compound & symmetry & system & method & remark & result \\
\hline
2H-WSe2 & P6_3/mmc & silicon-for-selenium substitution (SiSe) & r2SCAN+rVV10 & - & no. of unpaired e⁻ (charge 0) 0.0; no. of unpaired e⁻ (charge -1) 1; no. of unpaired e⁻ (charge -2) 0.0; Si site-projected magnetic moment inside the PAW augmentation sphere, defect charge -1 0.22 μB \\
monoclinic ZrO2 & P2_1/c & rhodium-for-zirconium substitution (RhZr) & DFT (r2SCAN) & the spin is unsure & no. of unpaired e⁻ (charge +4) 3; no. of unpaired e⁻ (charge +2) 3; no. of unpaired e⁻ (charge +1) 2; no. of unpaired e⁻ (charge 0) 1; no. of unpaired e⁻ (charge -1) 0.0; no. of unpaired e⁻ (charge -3) 0.0 \\
B-Nb2O5 & C2/c & indium-for-niobium substitution (InNb) & DFT (r2SCAN) & - & no. of unpaired e⁻ (charge 0) 0.0; no. of unpaired e⁻ (charge -1) 1; no. of unpaired e⁻ (charge -2) 0.0 \\
CaF2 & Fm-3m & interstitial Ti & DFT (r2SCAN) & the spin is unsure; a lower state may be missing; the guest may have taken a host atom's site & no. of unpaired e⁻ (charge +4) 0.0; no. of unpaired e⁻ (charge +3) 1; Ti site-projected magnetic moment inside the PAW augmentation sphere, defect charge +3 0.91 μB \\